First-principles data

Crystal, Symmetry, Functional, Formation enthalpy [eV atom⁻¹]
Sm2Mn2AlGe2Si, #38, DFT (r2SCAN), -0.64
Ba3Sr5Si16, #6, DFT (r2SCAN), -0.42
AsSe2, #4, r2SCAN+rVV10, -0.10
Pd3Ge2O5, #13, DFT (r2SCAN), -1.13